When an ordered monolayer of the phosphonic acid C6H7O3P (R-PO(OH)2 → RPO3H* + H*, R = phenyl, H* on a surface anion) on bare (-111)-oriented monoclinic HfO<sub>2</sub> surface (4.58 molecules/nm², 2 per cell) is calculated with rev-vdW-DF2 (remark: this kind of calculation missed its lab check; such tilts were far too large; a proton has passed between the heads, so the equation gives their average form), the average chain tilt angle with respect to the surface normal is 27 deg.
When an ordered monolayer of the alcohol C12H26O (R-OH → RO* + H*, R = dodecyl, H* on a surface anion) on bare anatase TiO2(101) (5.17 molecules per nm², 2 per cell) is calculated with rev-vdW-DF2 (remark: this kind of calculation missed its lab check; such tilts were far too large; protons moved, so the layer isn't quite the equation's product), the average chain tilt angle with respect to the surface normal is 27 deg.
We ran rev-vdW-DF2 on an ordered monolayer of the aminosilane C16H37NSi (O-H* + R-SiMe2(NMe2) → O-SiMe2R* + HNMe2, R = dodecyl) on α-quartz SiO<sub>2</sub>(0001) slab with a geminal hydroxyl coverage of 9.7 OH/nm² (2.44 molecules/nm², 2 per cell) (remark: this kind of calculation missed its lab check; such tilts were far too large) and found that its average chain tilt angle with respect to the surface normal is 61.5 deg.
We ran rev-vdW-DF2 on an ordered monolayer of the sulfonic acid C4H10O3S (R-SO3H → RSO3* + ½ H2, R = butyl) on pristine Cu(111) (5.21 molecules/nm², 2 per cell) (remark: this kind of calculation missed its lab check; such tilts were far too large) and found that its average chain tilt angle with respect to the surface normal is 27 deg.
We ran rev-vdW-DF2 on an ordered monolayer of the phosphonic acid C12H11O3P (R-PO(OH)2 → RPO3H* + ½ H2, R = biphenyl-4-yl) on clean TiN(100) surface (3.2 molecules/nm², 2 per cell) (remark: this kind of calculation missed its lab check; such tilts were far too large) and found that its average chain tilt angle with respect to the surface normal is 39 deg.
When an ordered monolayer of the sulfonic acid C12H26O3S (R-SO3H → RSO3* + ½ H2, R = dodecyl) on pristine Ru(0001) (4.54 molecules/nm², 2 per cell) is calculated with rev-vdW-DF2 (remark: this kind of calculation missed its lab check; such tilts were far too large), the average chain tilt angle with respect to the surface normal is 39.5 deg.
When an ordered monolayer of the sulfonic acid C10H5F17O3S (R-SO3H → RSO3* + H*, R = 1H,1H,2H,2H-perfluorodecyl, H* on a surface anion) on pristine α-Al<sub>2</sub>O<sub>3</sub>(0001) (2.04 molecules/nm², 2 per cell) is calculated with rev-vdW-DF2 (remark: this kind of calculation missed its lab check; such tilts were far too large; a surface atom has sunk, which raises the work function, and another form may be as low), the average chain tilt angle with respect to the surface normal is 59.5 deg.
When an ordered monolayer of the sulfonic acid C12H26O3S (R-SO3H → RSO3* + ½ H2, R = dodecyl) on pristine W(110) (4.04 molecules/nm², 2 per cell) is calculated with rev-vdW-DF2 (remark: this kind of calculation missed its lab check; such tilts were far too large), the average chain tilt angle with respect to the surface normal is 44 deg.
When an ordered monolayer of the carboxylic acid C5H10O2 (R-COOH → RCOO* + H*, R = butyl, H* on a surface anion) on bare (001)-oriented monoclinic WO<sub>3</sub> surface (3.69 molecules/nm², 2 per cell) is calculated with rev-vdW-DF2 (remark: this kind of calculation missed its lab check; such tilts were far too large; protons moved, so the layer isn't quite the equation's product), the average chain tilt angle with respect to the surface normal is 41.5 deg.
We ran rev-vdW-DF2 on an ordered monolayer of the carboxylic acid C9H18O2 (R-COOH → RCOO* + H*, R = octyl, H* on a surface anion) on bare (-111)-oriented monoclinic ZrO<sub>2</sub> surface (4.51 molecules/nm², 2 per cell) (remark: this kind of calculation missed its lab check; such tilts were far too large) and found that its average chain tilt angle with respect to the surface normal is 43.5 deg.
We ran rev-vdW-DF2 on an ordered monolayer of the sulfonic acid C18H38O3S (R-SO3H → RSO3* + ½ H2, R = octadecyl) on pristine Mo(110) (4.09 molecules/nm², 2 per cell) (remark: this kind of calculation missed its lab check; such tilts were far too large) and found that its average chain tilt angle with respect to the surface normal is 45 deg.
We ran rev-vdW-DF2 on an ordered monolayer of the carboxylic acid C13H26O2 (R-COOH → RCOO* + ½ H2, R = dodecyl) on pristine Au(111) (5.49 molecules/nm², 2 per cell) (remark: this kind of calculation missed its lab check; such tilts were far too large; without the herringbone reconstruction) and found that its average chain tilt angle with respect to the surface normal is 29 deg.